PBEsol run on hexagonal MnFeCo6Ni6 (P-6) finished: density of states within about 0.4 eV of the Fermi level = 1.016 states/eV per atom, spin polarisation near the Fermi level = -18.16 %, largest spin moment on one atom = 2.778 μB, energy of mixing from FeCo3Ni3 and MnCo3Ni3 in the P63/m structure = -2.524 meV/atom
r²SCAN run on AgIn5 (P4/mmm) finished: density of states within about 0.2 eV of the Fermi level = 0.376 states/eV per atom
r²SCAN run on orthorhombic Mg2CdZnTe4 (Amm2), neutral Cd on the Zn site (Cd(Zn)), pure-element reservoirs, 48-atom supercell finished: formation energy = -0.15 eV
PBEsol run on tetragonal ordered In0.2Al0.8Sb (I-4m2) finished: bulk modulus = 52 GPa
r²SCAN run on monoclinic LuO2 (C2/m), (010) surface plane, 3.6 Å thick finished: electron affinity = 1.95 eV
PBEsol run on Cs2TcBr6, (110) film, about 11 Å thick (on the ordered crystal's own axes) finished: density of states within about 0.2 eV of the Fermi level = 1.496 states/eV per atom
LAK run on perite (PbBiO2Cl), (110) surface plane, 5.1 Å thick (remark: doubtful: it includes the strain energy of another functional's geometry) finished: surface energy = 0.49 J/m²
r2SCAN+D3(BJ) run on monoclinic Hf3TiS2Se6 (C2), atomically thin sheet, 1-layer slab finished: cleavage energy = 0.36 J/m²
r2SCAN+rVV10 run on Pb3SnSe4 (I4/mmm), (100) surface, 12.1 Å film finished: ionization energy = 4.28 eV
HSE06 run on cubic LaYAgAl (F-43m), (110) surface plane, 5.2 Å thick (remark: doubtful: it includes the strain energy of another functional's geometry) finished: surface energy = 0.95 J/m²
EAM (force field) run on monoclinic Ni3Co2Pt (Pm) finished: volume = 11.4 Å³ per atom
HSE06 run on rhombohedral In3AlP3As (R3m), neutral P on the As site (P(As)) (next to 3 Al and 1 In), supercell of 48 atoms finished: computed widest gap near the Fermi level = 1.397 eV, computed gap between filled and empty levels = 1.397 eV
PBEsol run on monoclinic GaAl5As5Sb (Pm), Se substituting for As (Se(As)) (site 5 of 5), sublattice concentration 1/20 finished: substitution energy = 0.36 eV
SevenNet-l3i5 (machine-learned potential) run on Sb3O4Cl (P2/c), neutral O vacancy (2-fold site), 32-atom cell, from the pure elements finished: formation energy = 3.50 eV
BEEF-vdW run on rhombohedral LaY2Ga6 (R-3m) finished: volume = 22.3 Å³ per atom
HSE06 run on Ca2MgWN4 (Pmn21), (110) surface, 9.5 Å film finished: ionization energy = 4.13 eV